| formula | symmetry | case | method | net spin moment [μB/atom] |
|---|---|---|---|---|
| VMnNaF6 | No. 102 | -0.5% biaxial strain in the (001) plane | LAK | 0.78 |
| CoRh | No. 166 | - | MS2 | 1.21 |
| CrN | No. 139 | at 5 GPa | DFT (PBEsol) | 0.00 |
| NiRhFe2 | No. 123 | +1.5% uniaxial strain along [001] | DFT (PBE) | 1.89 |